Crystal  Symmetry  Functional  Remark  Transverse acoustic velocity vT in polycrystalline form [km/s]  ΘD (elastic) [K]
Li6Be3SiGe2  Imm2  PBEsol  -  4.611  656.4
NaSiGe5  Cmc21  MACE-MPA-0 (machine-learned potential)  doubtful: it relaxed to a cell whose proportions differ from the given one's by over 8%  2.301  273.5
ordered HfZr5Al0.5Ga0.5Sb2  Imm2  PET-OMAD-S (machine-learned potential)  -  2.412  289.4
TiV3C2AsP  Cm  PET-OMat-S (machine-learned potential)  -  4.489  650.0
GaAl3As2Sb2  Cm  PBEsol  -  2.786  312.2
Li2SiTeSe2  Cmc21  PBEsol  -  1.763  202.1
CoNi3Cu2  P4mm  PBEsol  -  3.088  467.1
MnFe2ZnN  P4/mmm  PBEsol  -  3.850  589.2
Lu3ScC3  Cc  HSE06  -  2.360  315.4
Ta3AgAu  I4mm  r2SCAN  -  2.115  271.9
Mg2Pd2Ag3Au9  C2  PET-OMat-S (machine-learned potential)  -  1.371  178.0
Cs2Tl3I4Br  C2/m  PET-MAD-S 1.6+D3(BJ) (machine-learned potential)  -  0.991  92.03
Ca3Pt3NiPd2Ge6  F222  PBEsol  -  1.757  224.9
ordered In0.5Ga2Al0.5AsN2  P1  PET-MAD-S 1.6 (machine-learned potential)  -  3.398  459.0
MoAlCu4  C2  PET-OMat-S (machine-learned potential)  -  2.230  317.2
Hf5ZrCO2  Cm  SevenNet-0 (machine-learned potential)  -  1.847  247.5